First-principles data

Hf2Pt2S3Se5, Te substituting for S (site 1 of 3) in a sheet, 1 in 9 by HSE => electron affinity (EA) 4.75 eV